Simulation summary

Calculations on a Ti atom (bonded to 1 O at 1.84 Å and 5 N at 2.10 to 2.22 Å; bonded to the added O; in the electrode's outer plane) at interstitial O (1.8 Å into the amorphous SiO2 from the electrode's outer plane) in a stack of amorphous SiO2 between TiN(001) electrodes with 1.7 more O per nm² with LAK ΔSCF on r2SCAN geometries (remark: atoms' shifts narrowly missed their lab check; one small model of the interface) yield a Ti 2p3/2 BE (vs. E$_F$, calibrated to one measured line) of 455.81 eV and a Ti 2p core-level shift (CLS) referenced to the mean binding energy within the electrode in the absence of the defect of 0.84 eV. With r2SCAN on r2SCAN+rVV10 geometries, we obtain for a B atom (in BI; bonded to I, and to 3 Cu of the surface) of reacted BI3 (split into BI (on Cu) and 2 × I (on Cu)) on adsorbate-free Cu (111) facet (adsorption density 1.14 nm⁻²) (remark: other products may be lower) a Bader charge on B in the ground state of 0.19 e, a net Bader charge of the core-ionized boron atom, core-hole charge included of -0.74 e and a screening electrons gained by the adsorbate with the core hole (Bader count, which overstates charge transfer) of 1.50.